Simulation summary

bare (110)-oriented tungsten surface, surface W atom (bonded to 10 W, and to 2 C and Ru of the adsorbate; level with the adsorbate-free surface's top heavy atom) beside the adsorbed product of the step Ru(dmbd)(CO)3 → Ru(dmbd)(CO)2* + CO* (dmbd = 2,3-dimethylbutadiene), at a coverage of 0.88/nm² by r2SCAN on r2SCAN+rVV10 geometries (remark: the product may have lower forms) -> ground-state QTAIM charge of W 0.50 e, final-state Bader charge of W, including the core-hole charge -0.10 e
CoSi2 (space group Fm-3m), (111) cleavage with W replacing Co atoms at the fracture plane, CaF2-type structure, W areal density 2.05 nm⁻² or 1 per 4 in-plane primitive cells, neutral supercell, cut between layers spaced 1.53 Å, Si outermost on both faces, W residing on the relaxed cleaved surface by r²SCAN -> partial charge on tungsten from Bader analysis 0.13 e, shortest W-Si interatomic distance 2.497 angstrom, height of tungsten relative to the outermost substrate atom -0.54 angstrom
bare (111)-oriented palladium surface, W atom (in C5O5W; bonded to 5 C, and to 2 Pd of the surface) of reacted W(CO)6 (split into C5O5W (on Pd) and CO (on Pd)), at a coverage of 0.95/nm² by r2SCAN on r2SCAN+rVV10 geometries (remark: other products may be lower) -> ground-state QTAIM charge of W 1.57 e, final-state Bader charge of W, including the core-hole charge 1.19 e, ΔN_Bader of the adsorbate (core-hole state minus ground state, overestimates charge transfer) 1.03
hydroxylated w-ZnO(10-10), 3.0 OH_t + 3.0 OH_b + 3.0 H2O per nm², W atom (in F5W; bonded to 5 F, and to O of the surface) of the adsorbed product of the step O-H* + WF6 → O-WF5* + HF, at a coverage of 0.75/nm² by r2SCAN on r2SCAN+rVV10 geometries (remark: the product may have lower forms; less sure, as electrons probably drifted into a level that the hole pulls down) -> final-state Bader charge of W, including the core-hole charge 3.16 e, ΔN_Bader of the adsorbate (core-hole state minus ground state, overestimates charge transfer) 0.49